First-principles data

At the TASK level, a V_O–H complex near the m-HfO2(001)/a-SiO2 interface (0.5 Å into the monoclinic HfO2 from interface 2) (remark: one site in one model; a metastable level in HSE06; the passivant doesn't stay bonded at the defect; includes a wider rearrangement of the stack; its depth differs with its charge; the same calculation in HSE06 missed its lab check) shows a (+3/+2) charge transition level above the VBM of monoclinic HfO2 of 2.52 eV and a (+2/+1) charge transition level above the VBM of monoclinic HfO2 of 1.69 eV.